- amorphous gallium zinc oxide with an atomic Ga:Zn ratio of 5:1, O atom (bonded to 4 Ga; 3.13 Å from the defect) at interstitial H (charge +1; as a hydroxyl; nearest metals Ga at 2.5 Å, Zn at 2.6 Å, Ga at 2.8 Å, Ga at 3.4 Å and Zn at 3.5 Å): HSE06 on r2SCAN geometries (remark: such values missed their lab check; a learned potential made the glass; includes a lasting rearrangement of the glass) NQCC C_Q for ¹⁷O -1.32 MHz